DFT results

reaction TiI4* + SiCl3* → TiI3* + SiCl3I* on Si-terminated C49-TiSi2(021) (axes a < c < b) / r2SCAN+rVV10//rev-vdW-DF2 (remark: the same calculation in rev-vdW-DF2 missed its lab check; the surface itself rearranges; close to its periodic image, so may depend on the cell's size; further bonds break past the saddle) / ETS − EIS, with the reactants adsorbed separately as the initial state 1.10 eV